At the r2SCAN meta-GGA level, Si: silicon with 4 Si added, in charge state +2, structure aa3b36 shows an energy from the start of -0.61 eV.

At the the Bethe-Salpeter equation (on r2SCAN's bands, from HSE06's gap) level, Li2PbZnO4 in I-4 (gap: HSE06) shows a photon energy of the first bright exciton (counted from HSE06's gap) of 2.17 eV.